Computed values

crystal, space group, case, observed, functional, result
K2CdO2, P21/c, -, -, r²SCAN, calculated density 3.84 g/cm3; formation energy with respect to competing phases 34 meV per atom; cohesive energy per atom 2.95 eV atom⁻¹
CaSnN2, Pna21, -, -, r²SCAN+rVV10, calculated density 4.75 g/cm3; formation energy with respect to competing phases 58 meV per atom; cohesive energy per atom 4.44 eV atom⁻¹
Bi2CdGeS6, Pmn21, -, -, r²SCAN+rVV10, calculated density 5.38 g/cm3; formation energy with respect to competing phases 33 meV per atom; cohesive energy per atom 3.37 eV atom⁻¹
KSc2TiO4, "R-3m, No. 166", NSP calculation, -, r²SCAN, calculated density 4.20 g/cm3; cohesive energy per atom 6.03 eV atom⁻¹; density of states at the Fermi energy 0.30 per eV per atom
Nb4W2AuHg, "Pmma, No. 51", -, -, r²SCAN, calculated density 13.40 g/cm3; formation energy with respect to competing phases 120 meV per atom; cohesive energy per atom 5.67 eV atom⁻¹; density of states at the Fermi energy 0.59 per eV per atom
Cr3B2, "Cmmm, No. 65", NSP calculation, Cr3B2 (phase not stated): density = 6.1 g/cm³, r²SCAN, calculated density 6.64 g/cm3; cohesive energy per atom 4.81 eV atom⁻¹; density of states at the Fermi energy 0.669 per eV per atom
Nb11W2InSe2, "P4/mmm, No. 123", -, -, r²SCAN, calculated density 9.15 g/cm3; cohesive energy per atom 6.09 eV atom⁻¹; density of states at the Fermi energy 0.82 per eV per atom
TaSeS, "Pnma, No. 62", NSP calculation, -, r²SCAN+rVV10, calculated density 7.72 g/cm3; cohesive energy per atom 5.77 eV atom⁻¹; density of states at the Fermi energy 0.777 per eV per atom
BaSc2Se4, Pnma, -, -, r²SCAN, calculated density 4.96 g/cm3; formation energy with respect to competing phases -37 meV per atom; cohesive energy per atom 5.01 eV atom⁻¹
Y2Ir, "Pnnm, No. 58", -, -, r²SCAN, calculated density 7.88 g/cm3; formation energy with respect to competing phases 42 meV per atom; cohesive energy per atom 5.85 eV atom⁻¹; density of states at the Fermi energy 0.98 per eV per atom
SrPmCdF7, "P-1, No. 2", -, -, r²SCAN+rVV10, calculated density 5.86 g/cm3; formation energy with respect to competing phases 16 meV per atom
KTi6Nb3Pb3Sn2, I4mm, -, -, r²SCAN+rVV10, calculated density 7.26 g/cm3; formation energy with respect to competing phases 279 meV per atom; cohesive energy per atom 4.49 eV atom⁻¹; density of states at the Fermi energy 0.72 per eV per atom
Ti6Fe5In2, Cmmm, -, -, r²SCAN, calculated density 6.65 g/cm3; formation energy with respect to competing phases 50 meV per atom; cohesive energy per atom 4.51 eV atom⁻¹; density of states at the Fermi energy 0.64 per eV per atom
Sr3(BO3)P, "P63/mmc, No. 194", -, -, r²SCAN, calculated density 3.83 g/cm3; cohesive energy per atom 5.51 eV atom⁻¹
Na6LiAl3Ge2O12, "P1, No. 1", -, -, r²SCAN, calculated density 3.17 g/cm3; formation energy with respect to competing phases 37 meV per atom; cohesive energy per atom 4.90 eV atom⁻¹
Th2MoO5, I4/m, -, -, r²SCAN, calculated density 9.25 g/cm3; formation energy with respect to competing phases 118 meV per atom; cohesive energy per atom 7.39 eV atom⁻¹
Mg3NiO4, Pm-3m, -, -, r²SCAN+U, calculated density 4.38 g/cm3; formation energy with respect to competing phases -5 meV per atom
CrB2, "Pbam, No. 55", -, CrB2 (P6/mmm): density = 5.22 g/cm³ (pycnometry), r²SCAN, calculated density 4.77 g/cm3; formation energy with respect to competing phases 205 meV per atom; cohesive energy per atom 5.44 eV atom⁻¹; density of states at the Fermi energy 0.20 per eV per atom
γ-Ir2Zn11, -, -, -, r²SCAN, calculated density 9.99 g/cm3; formation energy with respect to competing phases -12 meV per atom; cohesive energy per atom 2.57 eV atom⁻¹; density of states at the Fermi energy 0.29 per eV per atom
PbS, P-1, -, "PbS (Fm-3m): cohesive energy = 574.2 kJ/mol (298.15 K, atomisation enthalpy at 298 K); PbS (cubic, Fm-3m): density = 7.5 g/cm³ (299 K)", r²SCAN+rVV10, calculated density 7.47 g/cm3; formation energy with respect to competing phases 38 meV per atom; cohesive energy per atom 3.72 eV atom⁻¹
RbAgZrTe2S, "P21/m, No. 11", -, -, r²SCAN, calculated density 5.33 g/cm3; formation energy with respect to competing phases -11 meV per atom; cohesive energy per atom 3.95 eV atom⁻¹
Ti4Co2Ge3, "Amm2, No. 38", -, -, r²SCAN, calculated density 6.65 g/cm3; formation energy with respect to competing phases 78 meV per atom; cohesive energy per atom 4.98 eV atom⁻¹; density of states at the Fermi energy 0.64 per eV per atom
K2CdZnP2, "Pmmn, No. 59", -, -, r²SCAN, calculated density 3.39 g/cm3; formation energy with respect to competing phases 11 meV per atom; cohesive energy per atom 2.37 eV atom⁻¹
LaTi26Tc27, "Pm-3m, No. 221", -, -, r²SCAN, calculated density 8.29 g/cm3; formation energy with respect to competing phases 35 meV per atom; cohesive energy per atom 5.94 eV atom⁻¹; density of states at the Fermi energy 0.78 per eV per atom